surface-bound SiHI₃ on (210)-oriented TiSi (silicon termination, axial lengths b < c < a) by r²SCAN+rVV10//rev-vdW-DF2 (remark: the same calculation in rev-vdW-DF2 missed its lab check on binding energies; an adsorbate has partly split; some starts fell apart, so it may be short-lived) → harmonic free energy of adsorption at 10 Pa and 200 °C -0.77 eV, harmonic free energy of adsorption at 10 Pa and 300 °C -0.51 eV, harmonic free energy of adsorption at 10 Pa and 400 °C -0.25 eV
hydroxylated α-Al2O3(0001), with 15.3 bridging OH per nm², gain peak (mostly the O-H stretch of hydrogen-bonded OH bonded to two Al and Hf; the higher in wavenumber of 2 such) in the infrared difference spectrum (after less before, reacting groups only, field normal to the surface, 20 cm-1 line width) of the step O-H* + HfI4 → O-HfI3* + HI, 1.4 nm² cell by r²SCAN+rVV10 (remark: such values missed their lab check in r2SCAN+rVV10; the product may have lower forms) → harmonic wavenumber 3383 cm-1
model 2 of an amorphous SiO₂ film on amorphous InGaZnO₄, added N atom (bonded to 1 H at 1.01 Å and 2 Si at 1.69 to 1.70 Å; 5.9 Å into the amorphous SiO2 from the interface) at an O vacancy with added NH (charge 0; 6.3 Å into the amorphous SiO2 from the interface) in a stack by PBEsol ΔSCF on HSE06 geometries (remark: atoms' shifts narrowly missed their lab check; one small model of the interface) → E_CL(N 1s) − E_VBM(a-InGaZnO₄) on a binding-energy scale calibrated to one measured line 396.73 eV
ZrO₂, tetragonal, S.G. P42/nmc, 3.12% of cation sites occupied by Te, zero external stress, random alloy modelled by one Zr₃₁TeO₆₄ SQS by r²SCAN+rVV10 → mean atomic charge of Te from Bader analysis 2.51 e, mean atomic charge of Zr from Bader analysis 2.70 e, mean atomic charge of O from Bader analysis -1.35 e
dissociative electron capture by gaseous RhH(CO)₄ to form the RhH(CO)₃⁻ anion and neutral CO by ωB97M-V//ωB97X-D3(BJ) (remark: not checked against measurements) → 0 K thermochemical limit for the reaction -0.33 eV
gaseous TaBr, name: tantalum monobromide by ωB97M-V//ωB97X-D3(BJ) (remark: not checked against measurements) → anion VDE 1.46 eV
single gas-phase pair of neutral N and Sn atoms, lowest-energy electronic solution found, vs. two non-interacting atoms by scalar-relativistic ωB97M-V (remark: not checked against measurements) → interaction energy at a separation of 0.15 Å 11428.3 eV, interaction energy at a separation of 0.2 Å 6652.3 eV, interaction energy at a separation of 0.25 Å 4128.9 eV, interaction energy at a separation of 0.3 Å 2705.2 eV, interaction energy at a separation of 0.35 Å 1868.1 eV, interaction energy at a separation of 0.4 Å 1346.1 eV
bare C54-TiSi2(001), reaction Ru(acac)2(CO)2 → Ru(acac)(CO)2* + acac* (with further changes of bonds; Ru(acac)2(CO)2 = bis(acetylacetonato)dicarbonylruthenium), 1.57 nm² cell by RPBE//r²SCAN+rVV10 (remark: not checked against measurements; other bonds change too; the slab has a lower form) → energy change of reaction from isolated reactants to adsorbed products -1.08 eV
quartz-type GeO₂, H interstitial (Hᵢ), charge 0, spin 1/2, about C1 symmetry, nucleus: O with 2 Ge at 1.73 to 1.79 Å, 1.79 Å from the atom with the most spin by hybrid DFT (HSE06) (remark: this charge is never the stable one) → Fermi contact hyperfine coupling a_iso of ¹⁷O -121 MHz, ¹⁷O axial hyperfine parameter b with A∥ = a + 2b -6.76 MHz, C_Q(¹⁷O) -8.06 MHz, η_Q 0.43, N↑ − N↓ in the atom's Voronoi cell 0.053 electrons, site-projected net spin of s character (PAW sphere) 0.013 electrons
aqueous conversion of [Ge(HO2)(OH)5]²⁻ (octahedral, singlet, ligand bound by 1 O, protonated at O) to [GeO(HO2)(OH)3]²⁻ (trigonal bipyramidal, singlet, ligand bound by 1 O, protonated at O), balanced by liquid water; ligand, in any protonation state: peroxide by ωB97M-V/SMD//B3LYP-D4 with no outer waters (remark: not checked against measurements) → standard Gibbs energy change (ΔG°, 25 °C) 18.4 kJ/mol
surface reaction Co(PF₂)(PF₃)₂_ads → Co(PF₃)₂_ads + PF₂_ads at the Al/Co-terminated (110) surface of CoAl by r²SCAN+rVV10//rev-vdW-DF2 (remark: the same calculation in rev-vdW-DF2 missed its lab check; the program warned about an electronic state; the energy of spin polarization is rev-vdW-DF2's; no saddle, as the path falls straight to the products; the slab's lower magnetic state isn't used) → energy of the highest point on the proposed path relative to the adsorbed reactant 0.58 eV
H₂S/θ-TaN(0001), bare Ta termination, coverage 1.12 per nm², reacted: split into S (on Ta) and 2 × H (on Ta), 2 S-H bonds opened by RPBE (remark: the same calculation in r2SCAN+rVV10 missed its lab check; the surface is metastable, as it has a lower form; other products may be lower) → ΔE_ads, reactive, from the gas phase (exothermic < 0) -5.66 eV
single Ru adatom on a free-standing pristine 1H-WS₂ monolayer by RPBE on r²SCAN+rVV10 geometries (remark: not checked against measurements; assumes that the spin changes freely) → activation energy for penetration of the sheet from the site where it lands 4.42 eV
HCl adsorbed on the (110) facet of tetragonal-phase MoSi₂ terminated by molybdenum and silicon by rev-vdW-DF2 (remark: some starts fell apart, so it may be short-lived) → nearest surface Mo distance from adsorbate Cl 2.67 Å, length of the Cl–H bond in the adsorbed state 1.31 Å
Al₂O₃/SiO₂ gate stack on Si(001), O atom (bonded to 2 Si at 1.61 to 1.67 Å with an angle of 139°; 1.6 Å from the defect's centre; at the Si/SiO2 interface at the channel's lower face) at a Si dangling bond (backed by two Si and one O) (charge +1; 0.9 Å into the Si from the Si/SiO2 interface at the channel's lower face) in a stack by HSE06 ΔSCF (remark: atoms' shifts narrowly missed their lab check; one small model of the interface) → O 1s core-level shift (CLS) referenced to the mean binding energy within the a-SiO₂ on the channel's upper side in the absence of the defect -0.50 eV
clean molybdenum (110) surface, benzotriazole adsorbed, simulation cell cross-section 1.12 nm² by transition-state theory on rev-vdW-DF2//r²SCAN+rVV10 (remark: this method missed its lab check on desorption) → Arrhenius activation energy of molecular desorption at 250 °C 3.77 eV, log10 k_des (k_des in s⁻¹) for desorption of the intact molecule at 150 °C -25.4, log10 k_des (k_des in s⁻¹) for desorption of the intact molecule at 250 °C -16.8, log10 k_des (k_des in s⁻¹) for desorption of the intact molecule at 350 °C -11.0, log10 k_des (k_des in s⁻¹) for desorption of the intact molecule at 450 °C -6.9
the gas-phase reaction SnMeF3 → SnMeF2 + F by a collision-limit estimate on CCSD(T)//PBE0-D3(BJ) (remark: not checked against measurements) → log10(k∞,max/s⁻¹) at 200 °C -35.2, log10(k∞,max/s⁻¹) at 300 °C -26.0, log10(k∞,max/s⁻¹) at 400 °C -19.5
Cu2O(100) with 5.6 bridging OH per nm² (a model of copper's native oxide), reaction O-H* + Si(nPr)(OMe)3 → O-Si(nPr)(OMe)2* + MeOH (Si(nPr)(OMe)3 = trimethoxy(propyl)silane), 1.43 nm² cell, gas at 10 Pa by transition-state theory on r²SCAN+rVV10 (remark: this method missed its lab check on sticking probabilities) → Arrhenius activation energy of the reaction from the adsorbed state at 250 °C 0.97 eV, lg(A/s⁻¹) for the forward reaction of the adsorbed reactant, T = 250 °C 10.6, log10 of the first-order rate constant for reaction of the adsorbed species, in s⁻¹, at 250 °C 1.3, log10 of the rate constant of the reverse reaction in s⁻¹ at 250 °C -1.3, log10 of the reactive sticking coefficient at 250 °C -8.1
an extra Ru atom in amorphous TiO2, charge +3, Fermi level at mid-gap, mean over cells' lowest sites by DD-PBE0 on r²SCAN geometries (remark: not checked against measurements; a learned potential made the glass) → E_sol vs. isolated Ru atom -6.43 eV
adsorbate-free Cu(111), Hf atom (bonded to 4 F, and to 2 Cu of the surface) of intact adsorbed HfF4, 1.14 nm⁻² coverage by r²SCAN on r²SCAN+rVV10 geometries → Bader atomic charge q(Hf) in the electronic ground state 2.58 e, QTAIM charge of Hf in the presence of the core hole, including the hole's charge 2.45 e, ΔN_Bader of the adsorbate (core-hole state minus ground state, overestimates charge transfer) 0.90
BeCu in Pm3̄m, #221, monocrystalline with (110) top facet, current flow along [001], zero surface specularity by r²SCAN + a Boltzmann size-effect model (remark: not checked against measurements; its bulk resistivity comes from a calculation that missed its lab check) → electrical resistivity at T = 295 K for a square cross-section interconnect line with 5 nm width 12.8 μΩ-cm, electrical resistivity at T = 295 K for a square cross-section interconnect line with 10 nm width 8.53 μΩ-cm, electrical resistivity at T = 295 K for a square cross-section interconnect line with 20 nm width 6.24 μΩ-cm
amorphous In-Zn mixed oxide with a molar In-to-Zn ratio of 2:1, In atom (neighbours O at 2.01, 2.10, 2.11 and 2.15 Å; nearest metal In at 3.33 Å; 2.13 Å from the defect) at an O vacancy (charge +2; the missing O was bonded to 3 In; nearest metals In at 2.1 Å, In at 2.6 Å, In at 3.4 Å, In at 3.5 Å and In at 3.5 Å) by DFT (r2SCAN) (remark: such values missed their lab check, which had only other elements; a learned potential made the glass) → C_Q(¹¹⁵In) 345 MHz, asymmetry parameter η of the electric field gradient tensor 0.34
aqueous cleavage of the Si-Sb bond of SiH2(OH)-SbH2 (a cluster model of antimony-doped silicon) by F⁻, explicit solvation by 3 further H2O, 1 mol dm⁻³ etchant, by an associative mechanism by ωB97M-V/SMD//B3LYP-D4 (remark: this method missed its lab check) → ΔG‡ at 25 °C (maximum rise in G from the reactants or any prior minimum) 41.6 kJ/mol, log10 of the reaction rate per bond in 1/s from the Eyring equation at 25 °C with 1 M etchant 5.5, log_10 of the per-bond second-order Eyring rate constant (M⁻¹ s⁻¹) at 25 °C in the dilute limit 5.5
S-doped Σ9 (221)[11̄0] symmetric tilt grain boundary in fcc Rh, interstitial, 4.62 solute atoms/nm² by PBEsol + Landauer transport (remark: the same calculation in r2SCAN missed its lab check on pure metals' clean boundaries; may not be converged) → increase in resistance-area product over the clean boundary 0.098 fΩ m², specific resistance (resistance × area) 0.505 fΩ m², mean probability of electron backscattering at the interface 53.1 %, Landauer conductance divided by cross-sectional area 1.052 ×10¹⁵ S/m²
Σ73 (830)[001] symmetric tilt grain boundary in fcc Al by DFT (r2SCAN) → minimum Al-Al distance 2.51 Å
reaction in water in which ethaneperoxoic acid oxidizes the germanium cluster model Ge(GeH₃)₂F-H at its Ge–H bond, alternative to the lowest reaction path found, via single-step oxidation, 3 extra explicit waters, c(etchant) = 1 mol/L by r²SCAN-D4/SMD//B3LYP-D4 (remark: this method missed its lab check; ωB97M-V's barriers for Ge and SiGe are far above those from measured etch rates) → ΔG‡ at 25 °C (maximum rise in G from the reactants or any prior minimum) 62.6 kJ/mol
SiO₂(101) (α-cristobalite, single SiOH: 4.9 nm⁻²), surface O atom (bonded to H and Si, and to Al of the adsorbate; donating an H bond to O; 0.1 Å below the adsorbate-free surface's top heavy atom) beside intact adsorbed AlBr3, 0.61 nm⁻² coverage by HSE06 ΔSCF on r²SCAN+rVV10 geometries (remark: its lab check passed, but had no case like this) → BE(O 1s) relative to E_vac of the surface prior to adsorption (single-line experimental calibration) 539.91 eV, E_B(O 1s) − E_B(substrate O 1s) 1.96 eV
single gas-phase pair of neutral Ni and Xe atoms, lowest-lying state found, central collision (b = 0), energy in the centre-of-mass frame by scalar-relativistic CCSD(T) (remark: not checked against measurements) → minimum internuclear distance at a collision energy of 1 eV 2.147 Å, minimum internuclear distance at a collision energy of 3 eV 1.849 Å, minimum internuclear distance at a collision energy of 10 eV 1.602 Å, minimum internuclear distance at a collision energy of 30 eV 1.361 Å, minimum internuclear distance at a collision energy of 100 eV 1.096 Å
cleavage of the Si–H bond in Si(SiH₃)₃-H (Si cluster model) by aqueous OH⁻, explicit solvation by 3 further H2O, 1 mol dm⁻³ etchant, by an associative mechanism by r²SCAN-D4/SMD//B3LYP-D4 (remark: this method missed its lab check) → complexation free energy at 25 °C (reactant complex minus separated reactants) 34.3 kJ/mol, G(TS1) − G(separated reactants) for Si–O formation at 25 °C 52.4 kJ/mol, Gibbs free energy of the intermediate (adduct) relative to the separated reactants at 25 °C 39.5 kJ/mol, free energy of the Si–H cleavage/H-transfer transition state TS2 at 25 °C relative to the reactants at infinite separation 64.7 kJ/mol, G(product complex) − G(separated reactants) at 25 °C -55.0 kJ/mol
Hf₀.₅Zr₀.₅O₂:Gd (Pca2₁, 6.25% cation-site substitution, 1.56% of O sites vacant for charge balance), epitaxial constraint: polar phase (001), biaxial strain +3%, orientation of lowest energy for this phase, 1 SQS, Hf₁₅Zr₁₅Gd₂O₆₃ by HSE06 on r²SCAN+rVV10 geometries (remark: not checked against measurements) → total energy relative to the ferroelectric orthorhombic (Pca2_1) film -23.2 meV per formula unit
amorphous In-Ga-Zn oxide (In:Ga:Zn = 2:2:1), O atom (bonded to 1 In, 1 Ga and 1 Zn; to 2 In, 1 Ga and 1 Zn without the defect; 2.92 Å from the defect) at interstitial H (charge -1; as a hydroxyl; nearest metals Zn at 2.3 Å, Ga at 2.4 Å, Ga at 2.4 Å, In at 2.8 Å and In at 2.9 Å) by DFT (r2SCAN) (remark: such values missed their lab check; a learned potential made the glass; it may ionize in a larger cell; metals trap two of the electrons, and in HSE06 such forms are almost never as stable as charge +1) → C_Q(¹⁷O) 5.08 MHz, asymmetry parameter η of the electric field gradient tensor 0.26
the reaction ring-C6* → chain-C6* on Si-terminated IrSi(011) (axes b < a < c), chain-C6: a chain of bare carbon atoms, ring-C6: a ring of bare carbon atoms by rev-vdW-DF2 (remark: this method missed its lab check) → activation energy from the adsorbed reactant 0.91 eV